DFT results

We ran r2SCAN on Li3PO4 [I-42m] and found that its density is 2.515 g/cm³, its mean distance to the nearest neighbour is 1.700 Å, its lattice constant a is 4.321 Å, its lattice constant c is 8.191 Å and its mean distance from the P site to its 4 nearest neighbours is 1.547 Å. When Li3PO4 (lithiophosphate, Pmn21) is measured, the density is 2.46 g/cm³ (measured specific gravity).